Simulation summary

[r2SCAN on r2SCAN+rVV10 geometries] Si(100)-(2×1) slab with one NH2 at the same end of every dimer in a row and one H at the opposite end, Si atom (in SiH3; bonded to 3 H, and to N of the surface) of reacted Si2H6 (split into H5NSi (with NH2 from the slab, with no bond to the surface) and SiH3 (on Si)), at a coverage of 0.85/nm² (remark: other products may be lower): Si Bader charge (ground state) = 2.74 e, final-state partial charge on Si from Bader analysis, including the charge of the core hole = 2.10 e, adsorbate's uptake of Bader electrons in response to core ionisation (overstates the charge transfer) = 0.58
[r2SCAN on r2SCAN+rVV10 geometries] SiO2 (amorphous, dried, strained and exposed Si, free OH: 1.4/nm²), surface Si atom (bonded to 4 O, and to N of the adsorbate; 1.5 Å below the adsorbate-free surface's top heavy atom) beside intact adsorbed (3-aminopropyl)triethoxysilane, at a coverage of 0.69/nm² (remark: one small patch, and a learned potential made the glass; the surface is metastable, as it has a lower form): Si Bader charge (ground state) = 3.21 e, final-state partial charge on Si from Bader analysis, including the charge of the core hole = 3.27 e
[r2SCAN on r2SCAN+rVV10 geometries] bare Si0.5Ge0.5(100), with buckled dimers (p(2×2)), surface Si atom (bonded to 3 Ge, and to N of the adsorbate; 0.4 Å below the adsorbate-free surface's top heavy atom) beside intact adsorbed HfCp(NMe2)3, coverage 0.82 per nm² (remark: one random arrangement of the alloy; partly dissociated, with a bond stretched by over 18%; at best metastable, as a reacted form is lower): Si Bader charge (ground state) = 0.82 e, final-state partial charge on Si from Bader analysis, including the charge of the core hole = 0.14 e
[DFT (r2SCAN)] 4H-SiC in P63mc, #186, B(C)-Ge(Si) pair, 4H stacking, q = -1, on lattice sites C (4 × Si, d = 1.89 Å) and Si (4 × C, d = 1.89–1.90 Å): average net Bader charge of 3 silicon atoms at a distance of 2.4 Å from the defect centre = 2.61 e, average net Bader charge of 3 carbon atoms at a distance of 2.5 Å from the defect centre = -2.50 e, Q_Si (Bader, single atom at r = 3.0 Å from the defect centre) = 2.77 e, average net Bader charge of 2 silicon atoms at a distance of 3.2 Å from the defect centre = 2.77 e, average net Bader charge of 2 carbon atoms at a distance of 3.2 Å from the defect centre = -2.77 e, average net Bader charge of 3 carbon atoms at a distance of 3.9 Å from the defect centre = -2.78 e